Calculated properties

r2SCAN gives Zn3CuHf4 [P4/mmm, no. 123] a closest Hf–Cu contact distance of 2.80 angstrom and a closest Hf–Zn contact distance of 2.84 angstrom.
r2SCAN+rVV10 predicts that C14H9CuN6S [P-1, no. 2] has a closest C–H contact distance of 1.08 angstrom, a closest C–N contact distance of 1.17 angstrom, a C–C nearest-neighbor distance of 1.38 angstrom, a closest C–S contact distance of 1.64 angstrom and a closest Cu–N contact distance of 1.90 angstrom.
r2SCAN+rVV10 predicts that Bi3Sc4 [I-43d, no. 220] has a closest Sc–Bi contact distance of 3.03 angstrom.
r2SCAN predicts that Fe2Rh9Ir [P4/mmm] has a closest Fe–Rh contact distance of 2.64 angstrom, a Rh–Rh nearest-neighbor distance of 2.67 angstrom and a closest Rh–Ir contact distance of 2.68 angstrom.
r2SCAN gives Zr3Mg [Pmmn, no. 59] a Zr–Zr nearest-neighbor distance of 3.11 angstrom and a closest Mg–Zr contact distance of 3.14 angstrom.
r2SCAN gives Pt2BaP2 [I4/mmm, no. 139] a closest Pt–P contact distance of 2.41 angstrom and a closest Ba–Pt contact distance of 3.32 angstrom.
r2SCAN predicts that TlCu2O4 [C2/c] has a closest Cu–O contact distance of 1.83 angstrom and a closest Tl–O contact distance of 2.32 angstrom.
r2SCAN gives Fe9ZrY2 [R-3m, no. 166] a Fe–Fe nearest-neighbor distance of 2.44 angstrom, a closest Zr–Fe contact distance of 2.94 angstrom and a closest Y–Fe contact distance of 2.96 angstrom.
r2SCAN gives Ni9Sc2Y [R-3m, no. 166] a Ni–Ni nearest-neighbor distance of 2.39 angstrom, a closest Sc–Ni contact distance of 2.76 angstrom and a closest Y–Ni contact distance of 2.79 angstrom.
r2SCAN+U+rVV10 predicts that Co2RbCsCl6 [C2/c, no. 15] has a closest Co–Cl contact distance of 2.22 angstrom, a closest Rb–Cl contact distance of 3.25 angstrom and a closest Cs–Cl contact distance of 3.43 angstrom.
r2SCAN predicts that NbMgCaO4F [C2/c, no. 15] has a closest Nb–O contact distance of 1.83 angstrom, a closest Mg–F contact distance of 1.98 angstrom and a closest Ca–F contact distance of 2.26 angstrom.
r2SCAN predicts that CePtAl4Ge2 [R-3m] has a closest Pt–Al contact distance of 2.52 angstrom, a closest Al–Ge contact distance of 2.59 angstrom and a closest Ce–Ge contact distance of 3.05 angstrom.